First-principles data

| crystal | space group | case | functional | result |
|---|---|---|---|---|
| CaPdAs | P-6m2 | - | GGA-PBEsol | single-crystal elastic constant C13 53.41 GPa; single-crystal elastic constant C33 55.84 GPa; single-crystal elastic constant C44 32.95 GPa; VRH Poisson's ratio 0.317; aggregate compressional wave velocity V<sub>P</sub> 4.327 km/s; shear sound speed (polycrystalline) 2.241 km/s |
| MoNi3Cu4 | P-4m2 | - | GGA-PBEsol | single-crystal elastic constant C13 190.2 GPa; single-crystal elastic constant C33 240.4 GPa; single-crystal elastic constant C44 99.10 GPa; VRH Poisson's ratio 0.372; aggregate compressional wave velocity V<sub>P</sub> 5.406 km/s; shear sound speed (polycrystalline) 2.437 km/s |
| tetragonal Be<sub>2</sub>CuScTe<sub>4</sub> | I-42m | on the lattice of Be2CuGaTe4 | GGA-PBEsol | single-crystal elastic constant C13 66.38 GPa; single-crystal elastic constant C33 91.90 GPa; single-crystal elastic constant C44 6.73 GPa; VRH Poisson's ratio 0.433; aggregate compressional wave velocity V<sub>P</sub> 3.882 km/s; shear sound speed (polycrystalline) 1.331 km/s |
| tetragonal Rb<sub>2</sub>SnBr<sub>2</sub>I<sub>2</sub> | I4/mmm | on the lattice of Rb2GeBr2I2 | HSE | single-crystal elastic constant C13 9.12 GPa; single-crystal elastic constant C33 33.26 GPa; single-crystal elastic constant C44 1.98 GPa; VRH Poisson's ratio 0.361 |
| rhombohedral KSnS<sub>2</sub> | R-3m | - | GGA-PBEsol | single-crystal elastic constant C13 30.06 GPa; single-crystal elastic constant C33 71.60 GPa; single-crystal elastic constant C44 25.29 GPa; VRH Poisson's ratio 0.323; aggregate compressional wave velocity V<sub>P</sub> 4.071 km/s; shear sound speed (polycrystalline) 2.083 km/s |
| hexagonal NbIr<sub>2</sub> | P6/mmm | - | r²SCAN | single-crystal elastic constant C13 157.1 GPa; single-crystal elastic constant C44 61.58 GPa; VRH Poisson's ratio 0.389; aggregate compressional wave velocity V<sub>P</sub> 4.787 km/s; shear sound speed (polycrystalline) 2.039 km/s; Debye temperature derived from elastic moduli 274.9 K |
| MnFePt4Ga2 | P4/mmm | - | LDA | single-crystal elastic constant C13 182.2 GPa; single-crystal elastic constant C33 316.4 GPa; single-crystal elastic constant C44 78.75 GPa; maximum site-projected spin moment 3.540 μ_B; E<sub>MCA</sub> (positive: easy axis, negative: easy plane) -0.975 meV/atom; magnetocrystalline anisotropy energy per unit volume (positive values favor an easy axis) -11.39 MJ/m³ |
| Fe3Co4Si | I4/mmm | - | GGA-PBEsol | single-crystal elastic constant C13 202.5 GPa; single-crystal elastic constant C33 288.4 GPa; single-crystal elastic constant C44 157.7 GPa; maximum site-projected spin moment 2.726 μ_B; VRH Poisson's ratio 0.315; aggregate compressional wave velocity V<sub>P</sub> 6.417 km/s |